Computed values

Crystal & Symmetry & System & Functional & Remark & Result \\
\hline
amorphous hydrogenated silicon nitride (SiN:H) with 20 atomic percent hydrogen (simulation cell Si44N62H26) & - & one CO molecule & r2SCAN on r2SCAN+rVV10 geometries & not checked against measurements; the glass is a bond-switching model; for the intact gas, which may also react with the glass; in some cells what the saddle joins is unconfirmed, or the gas reacts beyond the saddle & activation energy for permeation, from the gas phase to the top of the easiest path through the glass (median of 5 cells) 2.93 eV; activation energy for diffusion, from the most stable site to the top of the easiest path through the glass (median of 5 cells) 2.32 eV \\
polar orthorhombic (Pca21) Hf0.5Zr0.5O2 with S on 6.25% of the anion sites & - & stress-free, one quasi-random Hf16Zr16O60S4 cell & hybrid DFT (HSE06) & not checked against measurements & calculated VBM–CBM gap (counting any defect levels) 3.78 eV \\
non-crystalline SiO2 with 4.1 surface OH groups per square nanometer & - & tricarbonyl(1,3-cyclohexadiene)ruthenium adsorbed on a full inhibitor layer of trimethoxy(propyl)silane (bound by Si(nPr)(OMe)3 + H* → SiC5H13O2* + CH4O; 2.8 per nm²), less one molecule per cell,, slab cell with a surface area of 1.45 nm² & r2SCAN+rVV10 & not checked against measurements; one patch of a glass that a learned potential made; the slab has a lower form & molecular adsorption energy (negative if bound) -0.71 eV \\
elementary step CHNH2* → NH2* + CH* on θ-CuAl2(001) with Al termination & - & - & optB88-vdW//rev-vdW-DF2 & the same calculation in rev-vdW-DF2 missed its lab check & energy barrier for the surface reaction from the adsorbed initial state 0.96 eV \\
antipolar Pbca ZrO2 (210) slab in vacuum (8 cation layers) & - & indices based on a 10.1 × 5.3 × 5.1 Å unit cell, bare surfaces & r2SCAN+rVV10 & not checked against measurements & average bond length of 2-fold coordinated surface O 2.00 Å; average Bader charge of 2-fold coordinated surface O -1.25 e; average bond length of 3-fold coordinated surface O 2.12 Å; average Bader charge of 3-fold coordinated surface O -1.32 e \\
wurtzite BeO & P63mc & Ni on Be's site & hybrid DFT (HSE06) & this method missed its lab check & maximum stable charge state 1 e; lowest charge state that is stable -2 e \\
wurtzite-structure (B4) CoO(0001) with 5.7 bridging OH per nm², standing in for the native oxide of cobalt & - & reaction O-H* + HfCl4 → O-HfCl3* + HCl at a full inhibitor layer of acetylacetone (enol) (bound by Hacac + OH* → C5H7O2* + H2O; 2.8 per nm²), A = 1.40 nm², P = 10 Pa & transition-state theory on r2SCAN+rVV10 & not checked against measurements; from a constrained structure, not a true saddle; the products lie above the transition state; with estimated vibrations & log10 of the net rate per site in s⁻¹ at 150 °C, ignoring competing reactions 2.9; log10 of the net rate per site in s⁻¹ at 250 °C, ignoring competing reactions 4.1; log10 of the net rate per site in s⁻¹ at 350 °C, ignoring competing reactions 4.1 \\
model native oxide of Cu: Cu2O(100), bridging OH coverage 5.6 per nm² & - & reaction O-H* + MoCl5 → O-MoCl4* + HCl at a full inhibitor layer of bis(dimethylamino)dimethylsilane (bound by SiMe2(NMe2)2 + H* → SiC4H12N* + C2H7N; 1.4 per nm²), A = 1.43 nm², P = 10 Pa & transition-state theory on r2SCAN+rVV10 & not checked against measurements; an unconfirmed saddle; with estimated vibrations & log10 of the net rate per site in s⁻¹ at 250 °C, ignoring competing reactions 4.1; log10 of the net rate per site in s⁻¹ at 400 °C, ignoring competing reactions 4.1; log10 of the net rate per site in s⁻¹ at 550 °C, ignoring competing reactions 4.0 \\
amorphous Al2O3 with 7.2 OH per nm² & - & reaction O-[C4H12NSi]* + Ru(EtCp)2 → O-Ru(EtCp)* + [C4H12NSi]EtCp (Ru(EtCp)2 = bis(ethylcyclopentadienyl)ruthenium) at a full inhibitor layer of bis(dimethylamino)dimethylsilane (bound by SiMe2(NMe2)2 + H* → SiC4H12N* + C2H7N; 1.8 per nm²), 1.11 nm² cell, gas at 10 Pa & transition-state theory on r2SCAN+rVV10 & not checked against measurements; from a constrained structure, not a true saddle; one patch of a glass that a learned potential made; the slab has a lower form; with estimated vibrations & log10(A / s⁻¹) for the reaction from the adsorbed state at 250 °C 11.9; common logarithm of the forward reaction rate coefficient (per second, from the adsorbed state) at 250 °C -46.4 \\
Pca2₁ ZrO2 with 6.25% Ti on the cation sites & - & (111) film, biaxial strain ε = +3%, one Zr30Ti2O64 quasirandom cell, lowest-lying unconstrained +P to −P path found, 32 f.u. & r2SCAN+rVV10 & not checked against measurements; the polar phase is strongly distorted & transition-state energy for polarization switching, relative to the initial polar state 1.3 meV per formula unit \\
SiH2Cl on Ni/Si-terminated NiSi(111) with preadsorbed acac (1.9 nm⁻²) & - & 1.54 nm² cell, acac: acetylacetonate & r2SCAN+rVV10//rev-vdW-DF2 & the same calculation in rev-vdW-DF2 missed its lab check on clean surfaces & formation energy referenced to gas-phase SiH4, HCl and H2 -1.75 eV \\
Si2N2O & Cmc21 & vacancy of N, charge -2, spin 1/2, about C1 symmetry, nucleus: Si with 1 O at 1.68 Å, 2 N at 1.78 to 1.82 Å and 1 Si at 2.36 Å, 2.36 Å from the atom with the most spin & r2SCAN on HSE06 geometries & the isotropic part lacks core polarization & ²⁹Si Fermi contact term -32.4 MHz; b(²⁹Si) (A∥ = a + 2b) -9.86 MHz \\
diamond-cubic Ge & - & Se substitutional, uncharged & HSE06 (partly with r2SCAN force constants) + T-matrix and Boltzmann transport & the same calculation in r2SCAN missed its lab check; rough, as its electronic state depends on the k-points; the force constants are rough & defect concentration giving Δκ_L/κ_L,0 = −10% at 300 K 9.3e+18 cm^-3; defect concentration giving Δκ_L/κ_L,0 = −50% at 300 K 1.5e+20 cm^-3 \\
AlH2(hfac)(a) → AlH2(a) + hfac(a) on the rhodium (111) surface & - & hfac: hexafluoroacetylacetonate & RPBE//rev-vdW-DF2 & this method puts whole depositions too far uphill; a bond is so stretched that an adsorbate may be little more than its pieces & energy of reaction with all species adsorbed separately 0.67 eV \\
Re_Zr defect in a free-standing 1T-ZrS2 monolayer & - & - & hybrid DFT (HSE06) & a hybrid suits the metal reservoir poorly; a lower bound, as the guest's own compounds aren't counted; not checked against measurements & neutral-state formation energy at Zr-rich chemical potentials, with hexagonal close-packed rhenium as the Re source 4.69 eV; neutral-state formation energy at S-rich chemical potentials, with hexagonal close-packed rhenium as the Re source -0.61 eV \\
sphalerite-type GaN with Zr occupying 6.25% of the cation sublattice and compensating vacancies occupying 2.08% of it & - & cell and ions relaxed to zero stress, single Ga44Zr3N48 SQS cell & r2SCAN+rVV10 & - & ECN of Ga 4.0; mean bond length of gallium atoms 1.947 Å; ECN of Zr 3.9; mean bond length of zirconium atoms 2.051 Å; ECN of N 3.9; mean bond length of nitrogen atoms 1.952 Å \\